Computed values

an O vacancy in amorphous InGaZnO4 of low density (4.75 g/cm³), mean over sites by hybrid DFT (HSE06) (remark: a learned potential made the glass; not checked against measurements) → minimum single-hop barrier for vacancy migration, q = +2 0.68 eV
bare RuAl (110) substrate, surface Ru atom (bonded to H, 6 Al and 4 Ru; level with the adsorbate-free surface's top heavy atom) beside intact adsorbed HfCp(NMe2)3, coverage = 1.00/nm2 by PBEsol ΔSCF on r²SCAN+rVV10 geometries (remark: its lab check passed, but had no case like this; partly dissociated, with a bond stretched by over 18%; its calibration, in a metal, may not carry over; at best metastable, as a reacted form is lower) → binding energy E_b of the ruthenium 3d5/2 level with respect to the Fermi energy after calibration to one experimental line 278.55 eV
Co (Fm-3m), free-standing 0.73 nm diameter [100] nanowire, 14 atoms per repeat, 300 K, current along the wire by r²SCAN on rescaled PBEsol geometries (remark: not checked against measurements) → conductance in the ballistic limit 7.35 G₀, Sharvin conductance per unit area 1.32 ×10¹⁵ S/m², bulk-normalized ballistic conductance per area 1.05, (σ/τ)/(σ/τ)_bulk at equal constant τ 0.932, majority-spin fraction of the ballistic conductance 46 %
amorphous indium gallium zinc oxide with an atomic ratio of In:Ga:Zn = 5:1:6, Zn atom (bonded to 5 O; 3.02 Å from the defect) at interstitial H (charge +1; as a hydroxyl; nearest metals In at 2.5 Å, In at 2.7 Å, In at 2.7 Å, Zn at 2.8 Å and Zn at 3.0 Å) by LAK on r²SCAN geometries (remark: such values missed their lab check; a learned potential made the glass) → ⁶⁷Zn quadrupole coupling constant (C_Q) -22.2 MHz
indium gallium oxide (amorphous, 3 In per 1 Ga), O atom (bonded to 3 In and 1 Ga; 3.87 Å from the defect) at an O vacancy holding two H (charge 0; as two H on metals; the missing O was bonded to 1 In and 2 Ga; nearest metals Ga at 1.9 Å, Ga at 2.0 Å, In at 2.3 Å, In at 3.2 Å and Ga at 3.2 Å) by HSE06 on r²SCAN geometries (remark: such values missed their lab check; a learned potential made the glass) → NQCC C_Q for ¹⁷O -2.24 MHz
HNEtMe adsorbed on Ru(0001), with a full layer of H in fcc hollows, molecularly adsorbed at 0.99 per nm² by r²SCAN+rVV10 → d_min(N_ads-Ru_surf) 2.65 Å, largest change in d(C–N) from the free to the adsorbed molecule 0.013 Å, largest change in d(C–H) from the free to the adsorbed molecule -0.011 Å
TiN(001)/a-SiO₂/TiN(001) MIM structure with 1.7 added oxygen atoms per nm², added O atom (bonded to 1 Si at 1.71 Å and 1 Ti at 1.78 Å with an angle of 110°; 2.0 Å into the amorphous SiO2 from the electrode's outer plane) at interstitial O (2.0 Å into the amorphous SiO2 from the electrode's outer plane) in a stack by r²SCAN ΔSCF (remark: atoms' shifts narrowly missed their lab check; one small model of the interface; the shift's zero is unsure by a few tenths of an eV) → O 1s XPS peak shift toward higher binding energy relative to the mean line of defect-free a-SiO₂ at 3–5.5 Å from the metal -2.84 eV
W adatom on W(110), 3% biaxial compression by r²SCAN+rVV10 → distance to the closest W atom at the transition state for the easiest surface hop 2.39 Å, saddle-point height over the outermost atom of the clean surface, lowest-energy hopping path 1.91 Å, net Bader charge at the saddle point of the lowest-energy hopping path -0.12 e, absolute Hirshfeld spin moment of the adatom at the saddle point of the easiest hop 0.00 μB
elementary step TiF₄(ads) + Al(ads) → TiF₃(ads) + AlF(ads) on the Al-terminated (110) surface of Al₃Ti by rev-vdW-DF2 (remark: the saddle is only one stage's, and another may be higher; DFT didn't follow the whole path) → TS Ti···F distance (bond cleavage) 2.90 Å, d_TS(F-Al), forming bond 1.71 Å, absolute value of the transition-state imaginary frequency, frozen slab 98 1/cm, transition-state net Bader charge of the adsorbate -1.84 e, ZPVE correction to the forward barrier height -0.01 eV
slab model of the orthorhombic Pca21 ZrO₂ (011) surface (free-standing, 12 cation layers), P along c, 1 F⁻ adsorbed on the P+ surface and 1 F substituting for O on the P− surface per 38 Å² by r²SCAN+rVV10 (remark: not checked against measurements) → ⟨q_Bader⟩ of cations in cation layer 1 (numbered from the surface that P points to) 2.65 e, ⟨q_Bader⟩ of cations in cation layer 2 (numbered from the surface that P points to) 2.66 e, ⟨q_Bader⟩ of cations in cation layer 3 (numbered from the surface that P points to) 2.68 e, ⟨q_Bader⟩ of cations in cation layer 4 (numbered from the surface that P points to) 2.67 e, ⟨q_Bader⟩ of cations in cation layer 5 (numbered from the surface that P points to) 2.68 e, ⟨q_Bader⟩ of cations in cation layer 6 (numbered from the surface that P points to) 2.68 e
gallium zinc oxide (amorphous, 1 Ga per 2 Zn), O atom (bonded to 1 Ga and 2 Zn; 2.93 Å from the defect) at interstitial H (charge -1; as H on metal; nearest metals Zn at 1.6 Å, Zn at 1.8 Å, Zn at 2.8 Å, Zn at 3.2 Å and Ga at 3.3 Å) by DFT (r2SCAN) (remark: not checked against measurements; a learned potential made the glass; usually not the lowest form at this charge; includes a lasting rearrangement of the glass; without the cell's charged background, about 0.2 eV higher per unit of positive charge; with the core hole its sign may differ) → O 1s binding energy shift in the initial-state approximation, relative to the O mean in the pristine film -0.83 eV, change in the atom's initial-state O 1s binding energy on introducing the defect -0.07 eV
SiO₂(101) (α-cristobalite, single SiOH: 4.9 nm⁻²), Hf atom (in C9H17HfN2O3; bonded to 2 N and C, and to 2 O of the surface) of the adsorbed product of the step O-Hf(C5H5)(NMe2)2* + O3 → O-Hf(NMe2)2(C5H5O3)* (earlier: HfCp(NMe2)3 binds at O-H and loses NMe2 as HNMe2), coverage = 0.61/nm2 by HSE06 ΔSCF on r²SCAN+rVV10 geometries (remark: not checked against measurements; the product may have lower forms; less sure for a transition metal in a compound) → Hf 4f7/2 binding energy shift with respect to Hf coordinated by 3 N and 5 C in gas-phase CpHf(NMe2)3 1.07 eV
O adatom on clean m-HfO₂(-111), adsorbate loading of 0.76 per nm² by rev-vdW-DF2//r²SCAN+rVV10 (remark: not checked against measurements) → adsorbate binding energy E_b (more negative = stronger binding) -2.94 eV, E_ads (vs. ½ O₂) 0.14 eV
isolated He⁰–F⁰ atom pair, most stable electronic state found, E = 0 for the dissociated atoms by scalar-relativistic r²SCAN (remark: not checked against measurements) → interaction energy at a separation of 0.05 Å 3830.4 eV, interaction energy at a separation of 0.07 Å 2469.2 eV, interaction energy at a separation of 0.1 Å 1501.7 eV, interaction energy at a separation of 0.125 Å 1073.4 eV, interaction energy at a separation of 0.15 Å 798.6 eV, interaction energy at a separation of 0.2 Å 473.2 eV
the reaction Al(CH3)2(Cp)* → Al(CH3)(Cp)* + CH3* on Al-terminated θ-CuAl2(001) by harmonic transition-state theory on RPBE//rev-vdW-DF2 (remark: the reactant is unbound in this method, so this means little) → lg(k_fwd/s⁻¹) at 200 °C 13.0, lg(k_fwd/s⁻¹) at 300 °C 13.1, lg(k_fwd/s⁻¹) at 400 °C 13.1
Ga₂O₃ (amorphous), Ga atom (bonded to 6 O at 1.89 to 2.17 Å), defect-free quenched configuration #2 by LAK on r²SCAN geometries (remark: such values missed their lab check; a learned potential made the glass) → C_Q(⁷¹Ga) -11.9 MHz
gaseous LaCl3(SMe2)⁺, doublet, cation of: trichloro(dimethyl sulfide)lanthanum by ωB97X-D3(BJ) → La Hirshfeld charge 0.97 e, lowest net atomic charge on Cl from Hirshfeld population analysis -0.27 e, maximum Hirshfeld partial charge among the Cl atoms -0.17 e, Hirshfeld charge on the dimethyl sulfide ligand 0.74 e, La Hirshfeld spin population 0.01, minimum Hirshfeld spin population on any Cl atom 0.00
amorphous In-Ga-Zn oxide (In:Ga:Zn = 4:1:1), O atom (bonded to 3 In; 2.46 Å from the defect) at an O vacancy holding two H (charge +2; as one H on metal and a hydroxyl; the missing O was bonded to 4 In; nearest metals In at 2.1 Å, In at 2.2 Å, In at 2.3 Å, In at 2.7 Å and In at 3.6 Å) by LAK on r²SCAN geometries (remark: such values missed their lab check; a learned potential made the glass; includes a lasting rearrangement of the glass) → NQCC C_Q for ¹⁷O 4.96 MHz
gaseous SiF2(OH), name: difluoro(hydroxo)silicon by binary-encounter-Bethe (BEB) theory on Hartree-Fock orbitals with an ωB97M-V threshold (remark: not checked against measurements) → total electron-impact ionization cross section at 70 eV 5.55 Å², total electron-impact ionization cross section at 100 eV 5.85 Å², total electron-impact ionization cross section at 200 eV 5.22 Å², total electron-impact ionization cross section at 500 eV 3.37 Å², total electron-impact ionization cross section at 1000 eV 2.13 Å²
first intermediate in the aqueous oxidation of the Si-H bond of Si(NH2)3-H (a cluster model of hydrogen-rich nitride or polysilazane) by H2O2, 3 further explicit waters, etchant at 1 mol/L, multistep oxidation; at this point: adduct by B3LYP-D4/C-PCM → Si–H distance to the leaving group 1.489 Å, interatomic distance between Si and O in the new bond 1.791 Å, angle of the new bond relative to the bond to the leaving group 85 °
indium zinc oxide (amorphous, 1 In per 5 Zn), Zn atom (bonded to 5 O; to 4 O without the defect; 3.49 Å from the defect) at an O vacancy holding two H (charge +2; as one H on metal and a hydroxyl; the missing O was bonded to 3 In; nearest metals In at 2.1 Å, In at 2.2 Å, In at 2.9 Å, Zn at 3.5 Å and In at 3.6 Å) by DFT (r2SCAN) (remark: not checked against measurements; a learned potential made the glass; without the cell's charged background, about 0.2 eV higher per unit of positive charge; with the core hole its sign may differ) → Zn 1s binding energy shift in the initial-state approximation, relative to the Zn mean in the pristine film -0.08 eV, change in the atom's initial-state Zn 1s binding energy on introducing the defect -0.11 eV
zirconium boride (P6/mmm), Al solute, rich conditions defined by equilibrium with the elemental solids or by vacancy formation energies falling to zero, other intermetallic or compound phases disregarded by PBEsol on r²SCAN geometries (remark: not checked against measurements; may not be converged with the cell's size; this route is in doubt) → Q_int (equilibrium, Zr-rich, from the most stable site) 10.28 eV, Q_int (equilibrium, B-rich, from the most stable site) 11.82 eV
Ni(CO)₂(PF₃)⁻ formation from gaseous Ni(CO)₃(PF₃) by electron-induced dipolar dissociation with loss of CO⁺ by ωB97M-V//ωB97X-D3(BJ) (remark: not checked against measurements) → thermodynamic energy threshold E_thr at 0 K 14.16 eV
H₃O⁺-assisted cleavage of the Si–O bond by HF in water for the SiF₃-OSiH₃ cluster model of SiO₂, explicit solvation by 3 extra waters, 1 molar etchant in preassociated form, associative channel by ωB97M-V/C-PCM//B3LYP-D4 (remark: this method missed its lab check) → maximum Gibbs energy rise from the reactants or any minimum to a later transition state at 25 °C 54.1 kJ mol⁻¹, log10 of the reaction rate per bond in 1/s from the Eyring equation at 25 °C with the preassociated etchant complex at 1 M 3.3
otherwise H-saturated Si(110), reaction SiHCl3(g) → SiHCl2* + Cl* (dissociative adsorption) at two top atoms that surface each other across a trough (bare Si and bare Si), in-plane supercell area 1.25 nm² by RPBE//r²SCAN+rVV10 (remark: r2SCAN+rVV10 missed its lab check on barriers) → activation barrier relative to the adsorbed state 0.47 eV, ΔE_TS with reactants at infinite separation as reference 0.63 eV, activation energy of the reverse reaction 1.94 eV, max(E_j − E_i) over all states i and later states j of the reaction path 0.63 eV
adlayer of EtCp on Ni-terminated δ-Ni2Si(100) (axes b < a < c), slab cell with a surface area of 1.57 nm² by rev-vdW-DF2 → surface work function at 2.5 adsorbates/nm² 4.04 eV, mean atoms-in-molecules (Bader) net charge per adsorbate at 2.5 per square nanometre -0.32 e, surface work function at 3.8 adsorbates/nm² 4.01 eV, mean atoms-in-molecules (Bader) net charge per adsorbate at 3.8 per square nanometre -0.35 e
the reaction AlCl3* → AlCl2* + Cl* on Al/Ni-terminated NiAl(110) by harmonic transition-state theory on r²SCAN+rVV10//rev-vdW-DF2 (remark: the same calculation in rev-vdW-DF2 missed its lab check on barriers) → lg(k_fwd/s⁻¹) at 200 °C 9.5, lg(k_fwd/s⁻¹) at 300 °C 10.1, lg(k_fwd/s⁻¹) at 400 °C 10.5, log10(k_rev/s⁻¹) at 300 °C, per site at unit coverages 10.9, log10 γ at 300 °C, γ = reaction probability per gas-surface collision 0.0
aluminium nitride (P6₃mc), periodically ordered alloy containing 1 B_Al per 2 Al lattice sites, B4 parent lattice, cell formula AlBN₂, cell symmetry P3m1, total charge 0, complete (0001) planes of B, [0001] tensile test under uniaxial stress conditions by RPBE → true tensile stress at 14.1% strain 49.8 GPa, true tensile stress at 15% strain 49.7 GPa, true tensile stress at 16.2% strain 48.4 GPa, true tensile stress at 17.5% strain 46.3 GPa
Gd-for-Al substitution at the (10-10) 180° domain wall of wurtzite-structure AlN, IDB* boundary (zigzag), defect carrying charge 0, sheet density of one defect per 93 Å², wall translated with a flat profile by r²SCAN+rVV10 (remark: not checked against measurements) → E_a for the wall step through the defect, easier direction 3.313 eV, migration barrier for the domain-wall step through the defect, harder direction 3.420 eV, overall migration barrier of the domain wall past the defect in the easier direction 3.417 eV, highest overall energy barrier for domain-wall motion past the defect in the harder direction 3.453 eV, DW migration barrier, defect-free, same wall area 3.109 eV
3C-SiC (F-43m), Be on Si's site, in its lowest form at each charge by hybrid DFT (HSE06) (remark: not checked against measurements) → min eig(P_ij), elastic dipole tensor, q = -1, E_F − E_VBM = 0 (positive for expansion) -1.1 eV, elastic dipole tensor, middle principal component, q = -1, E_F at VBM, positive if the defect expands the lattice 0.7 eV, highest principal component of the elastic dipole tensor, P_max (charge state -1, Fermi level at the valence band maximum, positive for expansion of the host) 0.7 eV
TiN(111) terminated by a full O overlayer where the next N plane would sit, with one H per three O, reaction O-H* + HfCp2Me2 → O-Hf(C5H5)Me2* + CpH (HfCp2Me2 = bis(cyclopentadienyl)dimethylhafnium), supercell area 0.93 nm², p_gas = 10 Pa by transition-state theory on rev-vdW-DF2//r²SCAN+rVV10 (remark: this method missed its lab check on sticking probabilities; a lower path may exist; a structure isn't fully relaxed; crowded by its periodic images; the path was followed in a higher electronic state; the saddle may be that of another motion; with estimated vibrations) → log10[k(250 °C)/s⁻¹] for the adsorbed precursor state reacting -2.8
threefold-coordinated Si atom (O_3≡Si•) near the interface of SiO₂ on Si(001) (model 2), 2.6 Å into the amorphous SiO2 from interface 1, total charge 0, reaction: Si-H + NH3 → Si-NH2 + H2 by hybrid DFT (HSE06) (remark: one path at one site in one model; an end point may not be fully relaxed; more than one step, with one saddle converged; not checked against measurements) → ΔE_TS relative to a lone neutral passivated DB and NH₃ gas 2.21 eV